1. thermal ALD of Ru on Ru(0001) from Ru(dmbd)(CO)3, then N2O, doses: 10 Pa for 2 s then 100 Pa for 10 s, with 5 s purges, dmbd: 2,3-dimethylbutadiene: a mean-field microkinetic model on RPBE//rev-vdW-DF2 (worse than guessing on published processes) (remark: this model missed its lab check; the model has no sink for the precursor's carbon, so any that stays limits growth; no growth of Ru, with solid C favoured; that may be false, as this functional puts deposition too far uphill; not yet steady) net Ru atom uptake per ALD cycle at 100 °C 0.00 atoms/nm², net Ru atom uptake per ALD cycle at 200 °C 0.00 atoms/nm², net Ru atom uptake per ALD cycle at 300 °C 0.069 atoms/nm²
2. thermal RuSi ALD with RuCl4 in the first half-cycle and SiH4 in the second on the Ru/Si-terminated RuSi(110) substrate (CsCl structure type), doses: 10 Pa for 2 s then 100 Pa for 10 s, with 5 s purges: a mean-field microkinetic model on rev-vdW-DF2 (worse than guessing on published processes) (remark: this model missed its lab check; growth from the precursor alone may be false; some by-products' volatility is assumed; self-limited growth, off the film's composition) net Ru atom uptake per ALD cycle at 100 °C 2.2 atoms/nm², net Si atom uptake per ALD cycle at 100 °C 3.2 atoms/nm², net Ru atom uptake per ALD cycle at 200 °C 7.7 atoms/nm², net Si atom uptake per ALD cycle at 200 °C 12 atoms/nm²